Formula  System  Theory  Remark  Result
gas-phase dissociative electron attachment e⁻ + Ga(OMe) → Ga + OCH3⁻  -  ωB97M-V//ωB97X-D3(BJ)  not checked against measurements  0 K thermochemical threshold energy 2.55 eV
splitting of Al(C2H5)I* into AlI* and C2H5* on Al-terminated γ-TiAl(110)  -  rev-vdW-DF2  this method puts whole depositions too far uphill  energy change of the surface reaction, each species adsorbed on its own 0.34 eV
low quartz (silica)  H–O defect pair (H_i–O_i), in its lowest form at each charge  DD-r2SCAN  not checked against measurements  relaxation volume in charge state +1 with the Fermi level at the valence band maximum 10.4 Å3; trace of the relaxation volume tensor for q = +1, EF at the CBM 31.1 Å3; rate of change of the formation energy with equibiaxial tensile strain in (001), charge +1, Fermi level at the top of the valence band -42 meV/%; strain derivative of the defect formation energy for uniaxial stress along [100] (tensile strain positive), charge state +1, EF at the VBM, minimum over defect orientations -25 meV/%; maximum strain derivative of the defect formation energy over orientations, uniaxial tension along [100], charge state +1, Fermi level at the VBM -4 meV/%
reduced-density amorphous InGaZnO4 (ρ = 5.53 g cm⁻³)  In atom (with a share of the trapped electrons; neighbours O at 2.10, 2.20, 2.20 and 2.41 Å; nearest metal Zn at 2.58 Å; 4.55 Å from the defect) at interstitial H (charge -1; as a hydroxyl; nearest metals Zn at 2.4 Å, Zn at 2.5 Å, Zn at 2.7 Å, In at 3.2 Å and Ga at 3.3 Å)  r2SCAN ΔSCF  not checked against measurements; a learned potential made the glass; it may ionize in a larger cell; metals trap two of the electrons, and in HSE06 such forms are almost never as stable as charge +1; includes a lasting rearrangement of the glass; without the cell's charged background, about 0.2 eV higher per unit of positive charge  ΔBE(In 3d) relative to the In mean in the defect-free film -0.65 eV
silicon-I  Al–Ni defect pair (Al_Si–Ni_i), charge 0, spin 1/2, about Cs symmetry, nucleus: Si with 4 Si at 2.36 Å, 5.88 Å from the atom with the most spin, mean of 2 alike  DD-PBE0 on HSE06 geometries  the isotropic part lacks core polarization  ²⁹Si isotropic hyperfine coupling constant -9.85 MHz; axial spin-dipolar term b of the ²⁹Si A-tensor (A∥ = a_iso + 2b) -2.63 MHz
Si0.5Ge0.5(100)-(2×1), with one H on each dimer atom versus amorphous SiO2 with 4.1 OH per nm²  initial uptake of tricarbonyl(trimethylenemethane)ruthenium with no inhibitor, precursor at 10 Pa  transition-state theory on ωB97M-V//r2SCAN+rVV10 (no better than guessing on published processes)  r2SCAN+rVV10 missed its lab check on sticking probabilities; first steps on ideal surfaces, not a film's selectivity; one patch of a glass that a learned potential made; the limits are for a further step that takes 1 s or no time; the reference surface relaxed to a lower form; the slab has a lower form; this approach missed its lab check on selectivity; uptake on H-terminated SiGe is rough  lower bound on log10 S at 350 °C (S being the uptake rate on H-terminated SiGe divided by that on SiO2) -8.6; upper limit of log10(uptake rate on H-terminated SiGe / uptake rate on SiO2) at 350 °C -5.8
nitrogen incorporated in place of oxygen in an amorphous oxide of In, Ga and Zn in the atomic ratio 5:1:6  at an O site originally bonded to Zn at 1.99 Å, In at 2.05 Å, Zn at 2.12 Å, In at 2.31 Å  r²SCAN  a learned potential made the glass; not checked against measurements, and a related check on crystals missed; one site in one model; in a larger cell the conduction band may take its electrons  (−/+) CTL above the VBM 0.72 eV
gaseous CrF2  name: chromium difluoride  ωB97M-V//ωB97X-D3(BJ)  not checked against measurements  vertical ionization potential 10.07 eV; ionization energy (adiabatic) 9.74 eV; vertical electron affinity 1.01 eV; AEA 1.53 eV; vertical detachment energy of the anion 1.76 eV